Q: What does MACE-MPA-0 (machine-learned potential) give for Pb2HgZnSe4 [Pmmm]?
A: The lowest ω_opt(Γ) (< 0 if imaginary) is -85.16 1/cm.

Q: What does SevenNet-0 (machine-learned potential) give for Sc2Re2BC2 [P1]?
A: The lowest ω_opt(Γ) (< 0 if imaginary) is 63.59 1/cm.

Q: What does DFT (LDA) give for RhGa2 [Fm-3m, cubic]?
A: The lowest ω_opt(Γ) (< 0 if imaginary) is 186.0 1/cm.

Q: What does DFT-PBEsol give for Fe4Ni3Mn [Pmmm, orthorhombic] (remark: doubtful)?
A: The lowest ω_opt(Γ) (< 0 if imaginary) is 164.4 1/cm.

Q: What does MACE-MPA-0 (machine-learned potential) give for Co2Ag2Cu [R3m]?
A: The lowest ω_opt(Γ) (< 0 if imaginary) is 50.40 1/cm.

Q: What does PET-OMat-S (machine-learned potential) give for Cd2HgS2Te [I-4m2, tetragonal]?
A: The lowest ω_opt(Γ) (< 0 if imaginary) is 33.63 1/cm.

Q: What does SevenNet-0 (machine-learned potential) give for TaW4Mo4 [I4/mmm]?
A: The lowest ω_opt(Γ) (< 0 if imaginary) is 69.25 1/cm.

Task: estimate the SevenNet-0 (machine-learned potential) result for Nb2Mn3Mo [R-3m].
Answer: lowest ω_opt(Γ) (< 0 if imaginary) 66.65 1/cm

Q: What does hybrid DFT (HSE06) give for V4InC2As [P-6m2, hexagonal]?
A: The lowest ω_opt(Γ) (< 0 if imaginary) is 81.20 1/cm.

Q: What does HSEsol give for SbCr2AlO6 [R3, rhombohedral]?
A: The lowest ω_opt(Γ) (< 0 if imaginary) is 128.0 1/cm.

Task: estimate the DFT-PBEsol result for Be2Ge2P3Sb [C2, monoclinic].
Answer: lowest ω_opt(Γ) (< 0 if imaginary) 102.1 1/cm

Task: estimate the PET-OMat-S (machine-learned potential) result for Sr2Cr2O5 [Pmmm, orthorhombic].
Answer: lowest ω_opt(Γ) (< 0 if imaginary) -85.44 1/cm

Task: estimate the MACE-MPA-0 (machine-learned potential) result for Ti3PtAu2 [P4/mmm, tetragonal].
Answer: lowest ω_opt(Γ) (< 0 if imaginary) 52.43 1/cm

Task: estimate the SevenNet-l3i5 (machine-learned potential) result for Cu2Ag6In [Immm].
Answer: lowest ω_opt(Γ) (< 0 if imaginary) 63.66 1/cm

Q: What does DFT-PBEsol give for an atomically thin sheet of Sn2ZrS6?
A: The lowest ω_opt(Γ) (< 0 if imaginary) is 18.40 1/cm.

Q: What does vdW-DF-cx give for SrZn2O3 [Immm, orthorhombic]?
A: The lowest ω_opt(Γ) (< 0 if imaginary) is 73.24 1/cm.